Calculated properties

| Formula | Symmetry | Case | Theory | Remark | Result |
|---|---|---|---|---|---|
| the gas-phase ligand exchange MoHCp(CO)3 + Al(CH3)3 → Mo(CH3)Cp(CO)3 + AlH(CH3)2 | - | - | r²SCAN-D4//ωB97X-D3(BJ) | not checked against measurements | enthalpy of activation at 298 K (singlet pathway, from separated reactants) 165.4 kJ/mol |
| MgZnO2 (Pmc21) with Hf replacing 6.25% of the Mg atoms, i.e. 1.3×10²¹ Hf atoms per cm³ | - | ordered alloy supercell, periodic charge-neutral doping, pristine r2SCAN lattice constants, SOC not included | r²SCAN | the same calculation in HSE06 missed its lab check | BM shift (undoped host, RBA, same electron density n) 1.588 eV; optical effective mass m*_opt from rigidly filling the undoped host's conduction band with as many electrons 0.601 m₀; unscreened plasmon energy of the undoped host at matched electron density in the rigid-band approximation (RBA) 2.46 eV |
| pristine (10-10)-oriented slab of wurtzite-phase ZnO | - | Al atom (in C2H6Al; bonded to 2 C, and to 2 O of the surface) of the adsorbed product of the step AlMe3 → AlMe2* + Me*, 0.75 nm⁻² coverage | PBEsol ΔSCF on r²SCAN+rVV10 geometries | not checked against measurements; the product may have lower forms | Al 2p3/2 CLS (ref. Al bonded to 3 C in TMAl gas) -0.84 eV |
| F- and NH-terminated amorphous Si3N4 (4.3 and 4.3 per nm², respectively) | - | C atom (bonded to H, N and C; one of 2 alike) of intact adsorbed pyridine, 0.86 nm⁻² coverage | r²SCAN ΔSCF on r²SCAN+rVV10 geometries | its lab check passed, but had no case like this; one small patch, and a learned potential made the glass; the surface is metastable, as it has a lower form; less sure, as electrons probably drifted into a level that the hole pulls down | C 1s BE (vs. E_vac of the adsorbate-free surface, one-point calibration to experiment) 291.82 eV |
| AlCl4 adsorbed on Al/Cu-terminated η2-CuAl(001) (axes b < c < a) | - | - | RPBE//rev-vdW-DF2 | the same calculation in rev-vdW-DF2 missed its lab check; some starts fell apart, so it may be short-lived | formation energy E_f with respect to solid aluminum and gaseous HCl and H2 -5.23 eV |
| reaction Al(N(CH3)2)(iPr-amd)* → Al(N(CH3)2)* + iPr-amd* on Al-terminated NiAl(100) | - | iPr-amd: N,N'-diisopropylacetamidinate | RPBE//rev-vdW-DF2 | this method puts whole depositions too far uphill | reaction energy with each species adsorbed separately -0.88 eV |
| F on O's site in amorphous In-Ga oxide (In:Ga = 1:2) | - | at an O site originally bonded to Ga at 1.94 Å, Ga at 1.97 Å, In at 2.19 Å | HSE06 (relaxed in HSE06) | a learned potential made the glass; not checked against measurements; one site in one model | Fermi level, counted upwards from the conduction band minimum, at which the ion takes two electrons and parts into a neutral O vacancy and a distant ion (charge +1) 0.86 eV |
| MgBr2-on-HfSe2 parallel bilayer in the intermediate stacking midway between AbC AbC and AbC BcA | - | sites labeled bottom to top, uppercase for anions and lowercase for cations, strained to the same lattice parameter | rev-vdW-DF2 | not checked against measurements | potential step (top vacuum minus bottom vacuum) 109.0 mV |
| the reaction HCOOH* + I* → HCOO* + HI* on Mo(321) precovered with 5.4 I per nm² | - | 1.11 nm² cell | harmonic transition-state theory on RPBE//rev-vdW-DF2 | the layer rearranges into a higher form than its reference, and a lower one may exist; the path's real top is probably higher; only an estimate, as no saddle converged | log10 of the forward rate constant in site⁻¹ s⁻¹ at 200 °C and unit coverages 10.9; log10 of the forward rate constant in site⁻¹ s⁻¹ at 300 °C and unit coverages 11.5; log10 of the forward rate constant in site⁻¹ s⁻¹ at 400 °C and unit coverages 11.9; 300 °C reverse rate constant per site at unit coverages, log10(k/s⁻¹) 6.6 |
| GaSb (F-43m) with Te replacing 3.12% of the Sb atoms (5.5×10²⁰ cm⁻³) | - | ordered doping with neutral centers, lattice parameters constrained to undoped r2SCAN+rVV10 values, excluding spin-orbit coupling | TASK on r²SCAN geometries | not checked against measurements | conduction band edge shift ΔE_c on doping (lowest split level) -0.099 eV; spectral weight of the lowest level of the split conduction band edge 86 %; shift of the second-lowest split CBM level upon doping 0.106 eV; spectral weight of the second-lowest level of the split conduction band edge 13 % |
| Cl on O's site in amorphous In-Zn oxide (In:Zn = 1:1) | - | at an O site originally bonded to Zn at 1.96 Å, In at 2.09 Å, In at 2.14 Å, Zn at 2.22 Å | DD-PBE0 | a learned potential made the glass; not checked against measurements; one site in one model | Fermi level, counted upwards from the conduction band minimum, at which the ion takes two electrons and parts into a neutral O vacancy and a distant ion (charge +1) 0.44 eV |
| reaction Ti(C6H6)2* → Ti(cyclo[CCHCHCHCHCH])(C6H6)* + H* on Si/Ti-terminated C54-TiSi2(131) (axes a < b < c) | - | - | r²SCAN+rVV10//rev-vdW-DF2 | this method puts whole depositions too far uphill | reaction energy with each species adsorbed separately -1.58 eV |
| α-cristobalite SiO2(101) slab bearing 4.9 single silanols (≡Si-OH) per square nanometer of surface | - | band of the bend of OH bonded to Si (mixed with the Si-O stretch of OH bonded to Si; motion of the slab's own bonds; the 2nd highest in wavenumber of 3 such; one mode per cell) at the reacting site before the step Hf-O-H* + TiCl4 → Hf-O-TiCl3* + HCl (earlier: HfCl4 binds at O-H and loses Cl as HCl, then H2O replaces the grafted group's Cl with OH, releasing HCl (three times)), computational cell 1.6 nm² in area | rev-vdW-DF2 | such values missed their lab check in r2SCAN+rVV10 | harmonic vibrational frequency 977 cm-1 |
| ScF3(100), fivefold site | - | ligand transfer F* + AlCl(CH3)2 → CH3* + AlFCl(CH3), which hands CH3 to a top Sc atom (originally bonded to 5 F; already with 2 CH3 in place of as many F), periodic surface cell, 1.62 nm² in area | r²SCAN+rVV10 | not checked against measurements; other bonds change too; the product has a lower form | reaction energy at infinite separation of both reactants and products 1.38 eV; E_des(product) 1.23 eV |
| erbium- and fluorine-doped TiO2 anatase (1 Er in place of titanium and 1 F in place of oxygen in 16 formula units) | - | lowest-energy ordering sampled, stress-free Pm structure | r²SCAN+rVV10 | not checked against measurements; 4f levels left out | O-projected weight of the valence band edge 0.95; proportion of the conduction band edge derived from titanium states 0.97 |
| CH3 substituting for Te in freestanding monolayer 2H-MoTe2 | - | - | dielectric-dependent range-separated hybrid r²SCAN | - | upper end of the range of stable charges 1 e; lowest stable charge state -1 e |
| amorphous Ga2O3 | - | O atom (bonded to 3 Ga; 3.43 Å from the defect) at an O vacancy holding two H (charge +2; as one H on metal and a hydroxyl; the missing O was bonded to 3 Ga; nearest metals Ga at 1.9 Å, Ga at 2.3 Å, Ga at 2.5 Å, Ga at 2.7 Å and Ga at 2.9 Å) | LAK on r²SCAN geometries | such values missed their lab check; a learned potential made the glass | ¹⁷O QCC (C_Q) 4.92 MHz |
| α-Al2O3 | R-3c | F on O's site next to F on O's site, charge -1, spin 1/2, about C1 symmetry, nucleus: O with 4 Al at 1.84 to 2.07 Å, 2.98 Å from the atom with the most spin | HSE06 | this charge is never the stable one | isotropic hyperfine interaction with the oxygen-17 nucleus -70.7 MHz; anisotropic part b of the ¹⁷O hyperfine interaction (A∥ = a_iso + 2b) -8.66 MHz; ¹⁷O C_Q 3.13 MHz; η_Q 0.44; spin-up minus spin-down electron count in the atom's Voronoi cell 0.070 electrons; site-projected net spin of s character (PAW sphere) 0.008 electrons |
| amorphous In-Ga-Zn oxide (In:Ga:Zn = 2:1:2) | - | O atom (neighbours Zn at 2.01 Å (which has 4 O), In at 2.03 Å (4 O), In at 2.10 Å (5 O)), defect-free, quenched sample 6, 1 eV broadening, energy scale calibrated to ZnO's measured peak | r²SCAN with a full core hole | not checked against measurements; a learned potential made the glass | absolute height of the 1st of 4 peaks in the oxygen K-edge absorption spectrum 0.90 Mb; σ_abs at O K-edge peak 2 of 4 0.80 Mb; photoabsorption cross-section σ at the 3rd of 4 O K-edge peaks 0.43 Mb; maximum cross-section of the 4th of 4 peaks in the O K-edge absorption spectrum 0.48 Mb |
| amorphous indium gallium oxide with an atomic In:Ga ratio of 1:5 | - | Ga atom (bonded to 4 O; 3.98 Å from the defect) at an O vacancy holding one H (charge +1; as H on metal; the missing O was bonded to 1 In and 2 Ga; nearest metals Ga at 1.6 Å, In at 2.3 Å, Ga at 2.7 Å, Ga at 2.9 Å and Ga at 3.2 Å) | HSE06 on r²SCAN geometries | such values missed their lab check; a learned potential made the glass; includes a lasting rearrangement of the glass | ⁷¹Ga QCC (C_Q) 12.3 MHz |
| rutile MgF2 | P42/mnm | Mn on Mg's site, in the growth that favours it most, with chemical potentials relative to the elements of 0 eV for Mn and -2.68 eV for Mg | r²SCAN with HSE06 band edges | an unsure finite-size correction; not checked against measurements | defect formation energy ΔH_D,q (q = +2, E_F = E_V) -5.23 eV |
| cubic AlN (110) slab model (rock salt, Fm-3m, 10 cation layers, no substrate) | - | double-sided adsorption, 2 H2O per side per (2×2) cell of 46 Å² | PBEsol on r²SCAN+rVV10 geometries | not checked against measurements; sensitive to the arrangement of H | absolute difference in E_vac between the top and bottom surfaces 0.00 eV |
| c-indium(III) oxide | - | pair made of a Ga substitutional on In and a Ga substitutional on In (Ga(In)–Ga(In)), charge +1, spin 1/2, on the In site with 6 O at a mean 2.18 Å and the In site with 6 O at a mean 2.19 Å, about C1 symmetry, nucleus: In with 6 O at 2.13 to 2.27 Å, 4.78 Å from the atom with the most spin | HSE06 | the sign means little, as η is near 1 | C_Q(¹¹⁵In) 101 MHz; η_Q 0.93 |
| bare tetragonal SrTiO3(001), SrO-ended | - | ordered monolayer of the carboxylic acid C11H5F17O2 (R-COOH → RCOO* + H*, R = 1H,1H,2H,2H-perfluorodecyl, H* on a surface anion) | BEEF-vdW on rev-vdW-DF2 geometries | not checked against measurements; a small difference, which magnifies errors | reaction energy per additional molecule as coverage goes from 1.65 to 2.20 nm⁻² (negative if favourable) -2.7 eV; reaction energy per additional molecule as coverage goes from 2.20 to 3.30 nm⁻² (negative if favourable) -2.1 eV |
| a-InGaZnO4 (cooling rate 3 K/ps) | - | In atom (neighbours O at 2.12, 2.17, 2.20, 2.22, 2.23 and 2.29 Å; nearest metal Ga at 3.03 Å; 4.52 Å from the defect) at an O vacancy with one H 2.8 Å away (charge 0; as H on metal; the missing O was bonded to 1 Ga and 3 Zn; the metals nearest to the vacant site are Zn at 1.9 Å, In at 2.2 Å, Zn at 2.6 Å, Zn at 2.7 Å and Zn at 3.1 Å) | LAK on r²SCAN geometries | a learned potential made the glass; it may ionize in a larger cell; this form is never the stable one in HSE06 | spin-up minus spin-down s-electron count in the atomic PAW sphere 0.003 electrons; spin-up minus spin-down p occupancy of the atom's PAW sphere 0.000 electrons; n_d↑ − n_d↓ in the atom's PAW sphere 0.000 electrons |
| Si2Cl6* → SiCl2SiCl3* + Cl* step on a NiSi(111) slab with Ni/Si termination and 1.9 Me-amd per nm² already adsorbed | - | 1.54 nm² cell, Me-amd: N,N'-dimethylacetamidinate | optB88-vdW//rev-vdW-DF2 | the same calculation in rev-vdW-DF2 missed its lab check on clean surfaces' barriers; the search may have missed a lower arrangement of the layer; the clean surface's cell may differ in width | coverage-induced shift of the transition-state energy from its clean-surface value, both relative to the gas phase -0.19 eV |
| hexagonal germania | - | S substitutional on O (S(O)), total magnetic moment 0 μB for q = +2 and 1 μB for q = +1, metastable configuration at q = +2 | DD-r²SCAN | the same atoms are lower as another defect; a lower electronic state was found; one vibration describes it poorly; such values missed their lab check | S (q = +2, from the q = +1 geometry) 76; ħω_eff, charge state q = +2, along the +2/+1 configuration coordinate 36 meV; S (q = +1, from the q = +2 geometry) 200; ħω_eff, charge state q = +1, along the +2/+1 configuration coordinate 16 meV; emission linewidth at 0 K for electron capture by the +2 charge state 0.61 eV |
| gas-phase dissociative ionization e⁻ + GaMe3(NCMe) → GaMe3⁺ + MeCN + 2 e⁻ | - | NCMe: acetonitrile | CCSD(T)//ωB97X-D3(BJ) | not checked against measurements | E_th (thermochemical, 0 K) 9.13 eV |
| an extra Ir atom in amorphous HfAl2O5 | - | charge +1, mean over cells | r²SCAN+rVV10 on r²SCAN geometries | not checked against measurements; a learned potential made the glass; may be too low, as a lower state was found; a lower path may be missing; an electronic state is unsure | migration barrier over 10 Å from the lowest-energy site 4.08 eV |
| shorted metal-ferroelectric-metal structure of Pca2_1 Hf0.5Zr0.5O2(001) with Ti-terminated TiN(111) as top and bottom electrodes | - | 8 cation planes thick, ordered alloy, rock-salt TiN strained to fit the film, abrupt single-domain model, polarization counted from cubic fluorite, with 1/2 H added for each outermost cation at its top interface, polarized away from the top interface, at the interface that the polarization points toward | r²SCAN+rVV10 | not checked against measurements; the film became distorted at an interface; the film reconstructed here | number of contacts from film O to electrode Ti, normalized by interface area 22.7 per nm²; minimum distance between O in the film and Ti in the electrode 2.09 Å; average O(film)–Ti(electrode) bond length 2.18 Å; number of contacts from film Hf to electrode Ti, normalized by interface area 12.6 per nm²; minimum distance between Hf in the film and Ti in the electrode 2.87 Å; average Hf(film)–Ti(electrode) bond length 3.27 Å |
| MgZnO2 (Pmc21) with Sb on 6.25% of the Mg sites (1.3×10²¹ cm⁻³) | - | ordered alloy, periodic array of neutral dopants, at the undoped r2SCAN lattice, site symmetry m, no spin-orbit coupling | HSE06 on r²SCAN geometries | not checked against measurements; another form is close in energy, and other methods may prefer it | spectral weight of the band crossing E_F after unfolding 65 %; proportion of the band's wavefunction weight on Sb sites at E = E_F 16 %; replaced-atom character of the undoped band at the Fermi surface 0.6 % |
| cubic yttria | - | Zr substitutional on Y (Zr(Y)), 6-fold O-coordinated Y site, mean distance 2.28 Å, total magnetic moment 1 μB for q = 0 and 0 μB for q = -1, metastable configuration for q = 0 | HISS | the host also self-traps holes; such values missed their lab check | classical (Franck-Condon) emission energy for radiative hole capture at charge -1 4.76 eV |